compound; space group; system; theory; remark; energy relative to the unstrained structure [meV/atom]
In6WO12; R-3; +1.5% biaxial strain in the (11-20) plane, other dimensions held; r2SCAN meta-GGA; doubtful: two programs disagree under PBEsol; 6.086